Q: What does r2SCAN give for the Σ7 (21-30)[0001] symmetric tilt grain boundary in hcp Ru (pulled along its normal at 0 K with the lateral lattice held, 54-site bicrystal 4.3 Å across at its narrowest with boundaries 12 Å apart, 450 eV cutoff, strain counted from the clean bicrystal's length) (remark: not fully relaxed)?
A: The maximum void radius under 15% tensile strain, atomic radii not subtracted is 2.7 Å and the largest shear offset between neighbouring atoms at 15% strain is 1.1 Å.